Simulation summary

1. initially bare InP(110), after adsorbing 4.1 I per nm², 1.47 nm² cell: r2SCAN+rVV10 (remark: a rebuilt layer, which a real surface needn't reach; from a provisional projection) ⟨ICOHP⟩ of intact In–P back bonds, before modification, surface In sites taking up 1 added I -4.62 eV, mean ICOHP of the intact In–P back bonds after modification, for surface In bonded to 1 added I -4.22 eV